Calculated properties

compound  space group  system  functional  remark  result
clean rutile TiO₂(110)  -  ordered monolayer of the thiol C6HF5S (R-SH → RS* + H*, R = pentafluorophenyl, H* on a surface anion), grafting density 2.61 molecules/nm², 1 per simulation cell  r2SCAN+rVV10 on rev-vdW-DF2 geometries  this kind of calculation missed its lab check; sensitive to the slab's thickness; such changes were mostly too negative  change in work function on coating (the step in the vacuum level, with no band bending) 0.45 eV
Si(100)-(2×1), with one H on each dimer atom  -  band of the C-C stretch of CH2 bonded to C and Si (mixed with the C-C stretch of CH3 bonded to C; rock of CH3 bonded to C; the lower in wavenumber of 2 such; one mode per cell) at the reacting site after the step Si-H* + Si(nPr)Cl3 → Si-Si(nPr)Cl2* + HCl, 1.2 nm² cell  r2SCAN+rVV10  not checked against measurements; the product may have lower forms  infrared intensity (per cell, field normal to the surface) 0.4 km/mol
initially bare 4H-SiC(11-20), after adsorbing 11.2 HF per nm²  -  1.07 nm² cell  r2SCAN+rVV10  a rebuilt layer, which a real surface needn't reach  mean Bader charge (added H bonded to 1 C) 0.07 e; mean H-C bond length (added H bonded to 1 C) 1.094 Å
aqueous-phase F⁻ attack that cleaves the Si–N bond of the SiN_x model cluster Si(OH)₃-NHSi(NH₂)₃  -  associative attack at 1 molar etchant, with 3 more water molecules included explicitly  ωB97M-V/C-PCM//B3LYP-D4  this method missed its lab check  Gibbs energy of the product complex relative to the separated reactants (25 °C) 4.5 kJ/mol
amorphous In-Ga-Zn-O (In:Ga:Zn = 2:3:1)  -  Ga atom (bonded to 4 O; 3.02 Å from the defect) at interstitial H (charge -1; as a hydroxyl; nearest metals Ga at 2.5 Å, In at 2.7 Å, In at 2.8 Å, In at 3.0 Å and Ga at 3.0 Å)  HSE06 on r2SCAN geometries  such values missed their lab check; a learned potential made the glass; it may ionize in a larger cell; metals trap two of the electrons, and in HSE06 such forms are almost never as stable as charge +1  quadrupole coupling C_Q of ⁷¹Ga 11.0 MHz
hydroxylated wurtzite ZnO(0001), with 5.6 bridging OH per nm²  -  surface Zn atom (bonded to 3 O, and to F of the adsorbate; 1.2 Å below the adsorbate-free surface's top heavy atom) beside reacted NF3 (split into NO (with O from the slab, on O) and 3 × F (on Zn)), coverage 0.92 per nm²  PBEsol ΔSCF on r2SCAN+rVV10 geometries  its lab check passed, but had no case like this; the slab has an unscreened polarization field; the slab's own field lowers the top's lines by roughly 0.2 eV against the substrate's; its calibration, in a metal, may not carry over; other products may be lower  core-level Zn 2p3/2 binding energy (from the vacuum level of the adsorbate-free surface, calibrated to one measured line) 1024.20 eV
clean AlN(101̄0) surface  -  ordered monolayer of the phosphonic acid C11H25O3P (R-PO(OH)2 → RPO3H* + H*, R = undecyl, H* on a surface anion), grafting density 2.59 molecules/nm², 2 per simulation cell  BEEF-vdW on rev-vdW-DF2 geometries  this kind of calculation missed its lab check; such changes were mostly too negative; protons moved, so the layer isn't quite the equation's product  change in work function on coating (the step in the vacuum level, with no band bending) 1.80 eV
AlCl₃* → AlCl₂* + Cl* step on Al/Sc-terminated Al₃Sc(111) carrying 2.5 preadsorbed acetylacetonate (acac) ligands per nm²  -  2.03 nm² cell, acac: acetylacetonate  RPBE//rev-vdW-DF2  the barrier may be too high, as the path starts above the reactants' lowest state  energy of the transition state relative to the gas-phase reactant -0.49 eV
Hf(NH₂)Cl₂(ad) → Hf(HCl)(NH)Cl(ad) on HfN(100) (Hf/N-terminated)  -  -  harmonic transition-state theory on r2SCAN+rVV10//rev-vdW-DF2  the same calculation in rev-vdW-DF2 missed its lab check on barriers; the path's real top is probably higher; only an estimate, as no saddle converged  log10 of the forward rate constant in s⁻¹ (200 °C) -9.6; log10 of the forward rate constant in s⁻¹ (300 °C) -5.3; log10 of the forward rate constant in s⁻¹ (400 °C) -2.3; log10 of the backward rate constant in s⁻¹ (300 °C) 12.6
reaction Hf(N(CH3)2)3Cp(g) + 1/3 Si3H8(g) → HfSi(s) + 4 C2H4(g) + 3 HCN(g) + 10/3 H2(g)  -  -  RPBE//rev-vdW-DF2  this method missed its lab check, putting depositions too far uphill  electronic reaction energy 6.27 eV; reaction free energy with each gas at 1 bar (200 °C) -0.86 eV; reaction free energy with each gas at 1 bar (300 °C) -2.15 eV; reaction free energy with each gas at 1 bar (400 °C) -3.43 eV
m-HfO₂  -  Si-W pair (Si_{Hf}–W_{Hf}), overall spin moment 0 μB when the defect charge is +2, 1 μB when it is +1  HISS  -  mass-weighted displacement ΔQ between the charge states (+2/+1) 1.57 amu^½ Å; largest displacement of an atom between the charge states (+2/+1) 0.11 Å
clean W(110) surface after addition of 7.1 Cl/nm²  -  recoil ejection of WCl2 from the surface, single trajectory, E_recoil = 11.87 eV, whole-group kick of WCl₂ (shared ligands counted) outward along the surface normal, 10 W-W + 4 Cl-W anchoring bonds, W depth 1.93 Å below the highest atom, 0.85 nm² cell at 0 K  r2SCAN molecular dynamics  -  rise of the WCl2 (at 17.2 fs) 0.500 Å; rise of the WCl2 (at 36.1 fs) 1.00 Å; rise of the WCl2 (at 60.17 fs) 1.55 Å; rise of the WCl2 (at 84.88 fs) 2.03 Å; rise of the WCl2 (at 114.19 fs) 2.51 Å; rise of the WCl2 (at 154.38 fs) 3.02 Å
the gas-phase ligand exchange InH2F + SiH4 → InH3 + SiH3F  -  -  transition-state theory with Eckart tunneling on PBE0-D3(BJ)//ωB97X-D3(BJ)  not checked against measurements; overstated, as the saddle lies below the reactants  log10 of the rate constant in cm³ molecule⁻¹ s⁻¹ (100 °C, high-pressure limit) -13.3; log10 of the rate constant in cm³ molecule⁻¹ s⁻¹ (200 °C, high-pressure limit) -13.2; log10 of the rate constant in cm³ molecule⁻¹ s⁻¹ (300 °C, high-pressure limit) -13.0; log10 of the rate constant in cm³ molecule⁻¹ s⁻¹ (400 °C, high-pressure limit) -12.9
otherwise hydrogen-covered diamond (110) surface  -  reaction SiH3* → SiH2* + H* (decomposition of an adsorbed fragment; the group's H moves to a surface C atom that is bonded to its site) at two bonded surface atoms (C-SiH3 and bare C), computational cell spanning 1.07 nm^2  transition-state theory on rev-vdW-DF2//r2SCAN+rVV10  r2SCAN+rVV10 missed its lab check on barriers; the reference surface relaxed to a lower form  log10 of the rate constant of crossing the barrier in s⁻¹ (700 °C) 8.8; log10 of the rate constant of crossing the barrier in s⁻¹ (900 °C) 9.5; log10 of the rate constant of crossing the barrier in s⁻¹ (1100 °C) 10.0
GaAl₇N₈  No. 8  Ir atom occupying an Al lattice site, alloy with ordered site occupancy, 4b crystallographic site with 4 adjacent nitrogen atoms, 1.89 Å away on average  r2SCAN with HSE06 band edges  such peaks were too low in GaN  emission peak if radiative (electron capture at charge +1) 2.27 eV
bare TiN(100)  -  band of the N-Si stretch of Si bonded to three C and N (mixed with the Ti-N stretch of N bonded to Si and five Ti; motion of the slab's own bonds; one mode per cell) at the reacting site after the step SiMe3Cl → SiMe3* + Cl*, slab model with a cell area of 1.2 nm²  r2SCAN+rVV10  such values missed their lab check in r2SCAN+rVV10; the product may have lower forms  harmonic wavenumber 754 cm-1
Si on C's site near the interface of nitrided SiO2 on the polar faces of 4H-SiC  -  0.4 Å into the 4H-SiC from interface 2, the C face, (000-1), of 4H-SiC against nitrided SiO2, at a site bonded to 1 O + 3 Si  HISS  one site in one model; a charge may be bound only by the small cell; the same calculation in HSE06 missed its lab check  effective correlation energy U (charge 0) 3.96 eV; effective correlation energy U (charge -1) 0.31 eV
adsorbate-free Mo (110) facet  -  surface Mo atom (bonded to 10 Mo, and to N and Si of the adsorbate; 0.1 Å above the adsorbate-free surface's top heavy atom) beside reacted SiH3(NEt2) (split into C4H11NSi (on Mo) and 2 × H (on Mo)), surface concentration Γ = 0.89 nm⁻²  r2SCAN+rVV10  other products may be lower  shortest bond length Mo-Mo 2.67 Å; longest bond length Mo-Mo 3.19 Å; bond length Mo-N (to the adsorbate) 2.30 Å; bond length Mo-Si (to the adsorbate) 2.71 Å
β-Si₃N₄  -  B interstitial  HSE06  a lower state may be missing; a charge may not be stable; the carriers may be the host's own; this method missed its lab check  lowest stable charge -5 e
inward diffusion of P at the Ni/Si-terminated NiSi(111) surface  -  axes b < a < c, 1.3 P atoms/nm², from its most stable site up to 2.15 Å deep to that 2.15 to 4.3 Å deep  BEEF-vdW on rescaled rev-vdW-DF2 geometries  not checked against measurements; metastable, as a structure with a displaced host atom lies over 1 eV lower; the saddle leads to a state with a displaced host atom; not the effective barrier, as the route passes a lower minimum that would trap the atom  energy of the saddle point relative to the starting site (without zero-point energy) 1.06 eV
clean InP(110) surface  -  recoil ejection of P from the surface, kick 50° from the outward normal at a random open azimuth to the P atom with 3 P-In bonds to the surface, 0.01 Å below the highest atom, 1.47 nm² cell at 0 K, single trajectory after a 6.967 eV recoil  r2SCAN molecular dynamics  -  magnetic moment within the P's atomic spheres (at 12.78 fs) 0.00 μB; magnetic moment within the P's atomic spheres (at 24.53 fs) 0.00 μB; magnetic moment within the P's atomic spheres (at 37.75 fs) 0.13 μB; magnetic moment within the P's atomic spheres (at 50.39 fs) 0.80 μB; magnetic moment within the P's atomic spheres (at 67.21 fs) 0.94 μB; magnetic moment within the P's atomic spheres (at 92.42 fs) 1.10 μB
a single Pt adatom on Co(0001) under 1.5% of biaxial tension  -  -  transition-state theory on RPBE  not checked against measurements; only a scale, as the barrier is under 3 kT  rate per path of hopping in the easiest direction (400 °C) 1e+11 s⁻¹
gallium vacancy near the interface of Al₂SiO₅ with the (0001) surface of GaN  -  4.1 Å into the GaN from interface 2, the N face, (000-1), of GaN against Al2SiO5, at a site bonded to 4 N, Fermi level at the VBM of GaN, against α-Ga  HSE06  one site in one model; includes a wider rearrangement of the stack; an unsure charge correction; a hybrid's energy for a metal is a doubtful reference; not checked against measurements  formation energy (charge +4) 3.94 eV
α-Ge  -  substitutional Au, measured cell parameters, net charge -2, electron spin 1/2, defect symmetry close to Cs  r2SCAN on HSE06 geometries  sensitive to the k-mesh  net spin on all the Au atoms 0.16 electrons; net spin on all the Ge atoms 0.84 electrons